Simulation summary

Crystal, System, Functional, Remark, Result
Ru_5 cluster on an h-BN monolayer, non-reacted adsorption configuration, rev-vdW-DF2, the same calculation in r2SCAN+rVV10 missed its lab check, energy of the heaped or upright form less the flat-lying form -2.21 eV
the reaction Al(CH2CHCH2)(C2H5)* → Al(CH2CHCH2)* + C2H5* on Al/Ir-terminated IrAl(110), -, rev-vdW-DF2, this method missed its lab check, "intrinsic activation energy of the surface step, from the adsorbed reactant 0.90 eV"